DFT results

r2SCAN predicts that RbSc4FeIrTe2 [P4/mmm] has a surface energy for the energetically favored orientation and termination of 0.24 J/m².